1. SiO₂(101) surface (α-cristobalite) bearing 4.9 OH/nm² as single silanols, reaction O-SiMe3* + Sn(NMe2)4 → O-Sn(NMe2)3* + SiMe3(NMe2) (inhibitor's displacement; following O-H* + SiMe3(NMe2) → O-SiMe3* + HNMe2; the grafted Si is bonded to one O of the surface), 1.63 nm² slab cell: r2SCAN+rVV10 Bader charge of the reacting O atom at the transition state -1.59 e, Bader charge of the reacting Si atom at the transition state 2.96 e, Bader charge of the reacting Sn atom at the transition state 2.13 e, Bader charge of the reacting N atom at the transition state -1.37 e